1. half-Heusler MgCuSb (F-43m): GGA-PBEsol density of electronic states g(E) within roughly 0.2 eV on either side of the Fermi level 0.146 states/eV per atom, orientationally averaged unscreened plasma frequency 2.893 eV, direction-averaged ρλ 39.73 10⁻¹⁶ Ω m²
2. La1 O2 S1 Ti1 (No. 123): SCAN density of electronic states g(E) within roughly 0.2 eV on either side of the Fermi level 0.368 states/eV per atom
3. WMo3C4 (Pmm2), +0.8% biaxial strain in the (001) plane: r²SCAN density of electronic states g(E) within roughly 0.2 eV on either side of the Fermi level 0.187 states/eV per atom, energy relative to the unstrained structure 3.284 meV per atom, direction-averaged in-plane stress σip (positive for tension) 6.377 GPa
4. NiB (P63/mmc): GGA-PBEsol density of electronic states g(E) within roughly 0.2 eV on either side of the Fermi level 0.551 states/eV per atom, Fermi-surface average of vF 3.903 10⁵ m/s